Compound; Symmetry; Case; Theory; Substitution energy [eV]
monoclinic Cu2ZnSiSe2Te2; C2; germanium atom occupying a silicon lattice site (Ge_Si), 1/4 substitution; r²SCAN; 0.21